Computed values

## sapphire (aluminium oxide), aluminum-site phosphorus (P_Al), q = -2, point group C3
HSE06 at r²SCAN's lattice results
average distance between the defect P atom and 3 neighboring O atoms: 1.922 Å

## hafnium diboride in P6/mmm, diffusion of interstitial chlorine, parallel to [001], where diffusion is fastest
r²SCAN+rVV10 + harmonic transition-state theory on rescaled r²SCAN geometries and vibrations results
remark: not checked against measurements; most of the impurity would be trapped at vacancies, so a measured diffusivity would be lower
log10 diffusivity (m²/s, T = 100 °C): -20.6
log10 diffusivity (m²/s, T = 400 °C): -14.1
log10 diffusivity (m²/s, T = 800 °C): -11.2
effective activation energy of diffusivity, −kB d(ln D)/d(1/T), at 400 °C: 1.07 eV
log₁₀ of the diffusivity prefactor in m²/s at 400 °C: -6.1

## interstitial O in amorphous Ga-Zn-O with an Ga/Zn atomic ratio of 2/1, mean across sites
HSE06 (relaxed in HSE06) + transition-state theory with r²SCAN prefactors results
remark: a learned potential made the glass; not checked against measurements; it may sooner change its charge at most sites; a lower hop is often missed
log₁₀ of the minimum-barrier O–O bond-hopping rate to another pair of O (per s), charge 0, at 100 °C: -5.7
log₁₀ of the minimum-barrier O–O bond-hopping rate to another pair of O (per s), charge 0, at 250 °C: -0.3
log₁₀ of the minimum-barrier O–O bond-hopping rate to another pair of O (per s), charge 0, at 400 °C: 2.7

## atomic N adsorbate on the Mo(111) slab, 5 N* per cell, areal density 9.7 nm⁻², weakest-binding N at its minimum-energy site, other N* staying adsorbed
rev-vdW-DF2 results
remark: the layer reconstructs the surface, and other reconstructions may be lower
vertical position of N above the clean surface's outermost atoms: 1.99 Å
r(N–nearest Mo): 1.84 Å
d(N–N) to the nearest other atom of the adlayer: 2.85 Å
N Bader charge: -1.04 e

## gaseous Sn(Me-amd)2, name: bis(N,N'-dimethylacetamidinato)tin
binary-encounter-Bethe (BEB) theory on G0W0 levels//ωB97X-D3(BJ) results
remark: not checked against measurements
position of the maximum in the electron ionisation cross-section: 70 eV

## dimolybdenum nitride in I41/amd, isolated 0.21 nm thick (100) slab, thickness of 1 atomic plane
r²SCAN results
remark: not checked against measurements; magnetic here, unlike the bulk, perhaps spuriously
excess energy with respect to bulk at 0 K: 1.606 eV/atom
excess energy normalized by the nominal surface area at 0 K: 2.29 J m⁻²

## zinc-blende aluminium arsenide in F-43m, oxygen-silicon pair (O_As–Si_Al), charge 0, C3v symmetry, local vibrational mode: the 4th highest of 8, 2-fold degenerate, in a phonon gap
r²SCAN results
remark: its lab check passed, but had no case like this
harmonic frequency: 303 cm^-1
wavenumber ν̃ in the harmonic approximation (Si-30 replacing Si-28 on the defect's Si site): 301 cm^-1

## individual sodium atom adsorbed on TiN(111) with a full oxygen adlayer continuing the nitrogen sublattice
transition-state theory on rev-vdW-DF2 with r²SCAN+rVV10's prefactor results
remark: the same calculation in r2SCAN+rVV10 missed its lab check on barriers; an idealized termination; only a scale, as the barrier is under 3 kT
hopping rate per path in the easiest direction at 250 °C: 1.8e+11 s⁻¹
hopping rate per path in the easiest direction at 400 °C: 3.5e+11 s⁻¹

## c-indium sesquioxide, aluminum-molybdenum pair (Al_In–Mo_In), charge +2, spin 1/2, on the In site with 6 O at a mean 2.18 Å and the In site with 6 O at a mean 2.19 Å, about C1 symmetry, nucleus: O with 1 Mo at 1.94 Å and 3 In at 2.23 to 2.35 Å, 1.94 Å from the atom with the most spin
HSE06 results
principal component of A(¹⁷O) with the smallest absolute value: 4.47 MHz
¹⁷O principal hyperfine coupling constant (middle by magnitude): 6.50 MHz
oxygen-17 hyperfine interaction tensor eigenvalue farthest from zero: -19.3 MHz
core spin-polarisation contribution to A_iso(¹⁷O): 4.50 MHz

## missing O atom with H added, near the boundary of amorphous HfO2 on amorphous Al2O3, depth in a-Al2O3 = 0.1 Å, relative to interface 1
r²SCAN results
remark: one site in one model; the defect moves or rebonds away from this site; a lower structure may be missing; the passivant doesn't stay bonded at the defect; its depth differs with its charge; not checked against measurements
Eb (positive if bound) vs. interstitial H 5.8 Å into amorphous HfO2, EF at the valence band maximum of amorphous HfO2: -0.46 eV
hydrogen binding energy with respect to interstitial H 5.8 Å into amorphous HfO2 (positive = bound), Fermi level in the middle of the amorphous HfO2 band gap: -0.46 eV

## ordered Hf0.5Zr0.5O2 in P21, zirconium-site platinum (Pt_Zr), chemically ordered alloy
r²SCAN results
platinum Bader net charge at a total defect charge of +3: 1.84 e
platinum Bader net charge at a total defect charge of +1: 1.79 e
platinum Bader net charge at a total defect charge of 0: 1.61 e
platinum Bader net charge at a total defect charge of -1: 1.30 e
platinum Bader net charge at a total defect charge of -2: 0.88 e
platinum Bader net charge at a total defect charge of -4: 0.01 e

## reaction Ir(MeCp)(cod)* → Ir(cyclo[C(CH2)CHCHCHCH])(cod)* + H* on Ir(211) precovered with 7.7 CO per nm², 1.82 nm² cell, cod: 1,5-cyclooctadiene
harmonic transition-state theory on optB88-vdW//rev-vdW-DF2 results
remark: the same calculation in rev-vdW-DF2 missed its lab check on clean surfaces' barriers; may be too fast, as any rise to the separated fragments isn't counted
200 °C forward rate constant, log10(k/s⁻¹): 8.5
300 °C forward rate constant, log10(k/s⁻¹): 9.3
400 °C forward rate constant, log10(k/s⁻¹): 9.8

## Al3Ir in P63/mmc, isolated 0.21 nm thick (11-20) slab, 1 monolayer, 300 K, transport along [1-100]
r²SCAN results
remark: not checked against measurements; partly reconstructed from the ideal cut
width-normalised ballistic conductance for a chemical potential shift of -0.2 eV: 1.79 G₀/nm
width-normalised ballistic conductance for a chemical potential shift of -0.1 eV: 2.82 G₀/nm
width-normalised ballistic conductance for a chemical potential shift of +0.1 eV: 2.19 G₀/nm
width-normalised ballistic conductance for a chemical potential shift of +0.2 eV: 2.05 G₀/nm

## amorphous indium gallium zinc oxide with an atomic ratio of In:Ga:Zn = 2:1:2, O atom (bonded to 2 In and 1 Zn; 3.44 Å from the defect) at interstitial H (charge +1; as a hydroxyl; nearest metals Zn at 2.5 Å, In at 2.6 Å, In at 2.7 Å, Zn at 2.9 Å and In at 3.1 Å)
HSE06 on r²SCAN geometries results
remark: such values missed their lab check; a learned potential made the glass
¹⁷O quadrupolar coupling constant C_Q: -3.81 MHz

## an O vacancy near the interface of amorphous La2O3 on amorphous HfO2, 0.5 Å into the amorphous La2O3 from interface 1, total charge 0, reaction: the O vacancy + H2 → 2 H on its cations
r²SCAN results
remark: one path at one site in one model; the H2 is bound to the site; a doubtful saddle; no saddle lies above both ends; not checked against measurements
saddle-point energy relative to the neutral site and H2 at infinite separation: 0.27 eV

## β-Si3N4(0001) with 6.0 OH and 6.0 NH per nm², reaction O-H* + Si2Cl6 → O-Si(SiCl3)Cl2* + HCl (first ligand exchange; SiCl3 = trichlorosilyl), 1.50 nm² cell
r²SCAN+rVV10 results
remark: one edge is a state of the slab's back
slab HOMO energy vs. vacuum before reaction: -6.62 eV
energy of the slab's lowest unoccupied state relative to the vacuum level before reaction: -2.00 eV
E_HOMO − E_vac of the slab after the reaction step with any gaseous product removed: -6.49 eV
vacuum-aligned lowest empty level of the slab after reaction and purge of any gaseous product: -1.89 eV

## Ruddlesden-Popper Ba5Zr4O13, stress-free, space group C2/c, the ideal Ruddlesden-Popper cell's axes a ≤ b, single domain at 0 K and fixed strain
PBEsol results
remark: its symmetry isn't settled
mean zero-frequency dielectric permittivity ε(0): 47.2
static dielectric constant along a: 54.1
static dielectric tensor component εbb: 54.1
c-axis static dielectric constant: 33.4

## F on O's site in amorphous In-Ga-Zn oxide (In:Ga:Zn = 5:1:6), at an O site originally bonded to Zn at 1.94 Å, Zn at 1.97 Å, Zn at 2.03 Å, In at 2.10 Å
r²SCAN results
remark: a learned potential made the glass; not checked against measurements; one site in one model
Fermi level, counted upwards from the conduction band minimum, at which the ion takes two electrons and parts into a neutral O vacancy and a distant ion (charge +1): 1.24 eV

## amorphous In-Ga-Zn oxide (In:Ga:Zn = 1:4:1), Ga atom (bonded to 4 O at 1.82 to 1.96 Å), defect-free, quenched sample 7
LAK on r²SCAN geometries results
remark: such values missed their lab check; a learned potential made the glass
⁷¹Ga quadrupole coupling constant (C_Q): -25.7 MHz

## free-standing (100)-cut slab of CaF₂-type CeO2 (Fm-3m) containing 6 cation planes, -2% in-plane biaxial strain, unpassivated
r²SCAN+rVV10 results
remark: not checked against measurements
surface energy σ (mean of both faces, relative to the equally strained crystal): 1.9 J m⁻²
energy relative to the bulk cubic (fluorite, Fm-3m) phase without strain: 607.6 meV per cation
energy of the equally strained crystal that it was cut from relative to the bulk cubic (fluorite, Fm-3m) phase without strain: 41.9 meV per cation
absolute vacuum-level difference between the two surfaces: 0.00 eV

## cubic yttrium(III) oxide, zirconium-vacancy pair (Zr_Y–V_O), charge 0, spin 1/2, on the Y site with 6 O at a mean 2.28 Å, about C1 symmetry, nucleus: O with 1 Zr at 2.14 Å and 3 Y at 2.24 to 2.30 Å, 2.14 Å from the atom with the most spin
PBEsol on HSE06 geometries results
remark: the sign means little, as η is near 1
quadrupolar coupling constant χ of oxygen-17: -1.22 MHz

## diamond(111), with one H on each top C atom, after replacing 4.6 H per nm² by F, in-plane supercell area: 0.88 nm2
HSE06//r²SCAN+rVV10 results
remark: r2SCAN+rVV10 missed its lab check on level shifts
valence-band maximum (VBM) of the upper half-slab on the absolute vacuum scale: -5.63 eV
LUMO energy of the top half of the slab with respect to the vacuum level: -0.61 eV

## NbSi2 in P6222, Sb on Si's site
RPBE on r²SCAN geometries results
remark: not checked against measurements
Sb impurity formation energy, referenced to bulk Sb and bulk Si: 1.55 eV

## bare monoclinic ZrO2(-111), F atom (in F3S; bonded to S) of reacted SF4 (split into F3S (on O and Zr) and F (on Zr)), coverage 0.75 per nm²
r²SCAN+rVV10 results
remark: other products may be lower
d_F-S: 1.56 Å
height z (z = 0 at the top heavy atom of the adsorbate-free surface): 2.2 Å